cubic indium sesquioxide, calcium atom occupying an indium lattice site (Ca_In) (site 1 of 2), on 1 of 16 sublattice sites by MS0 (remark: doubtful: it includes the strain energy of another functional's geometry) -> energy of substitution -0.86 eV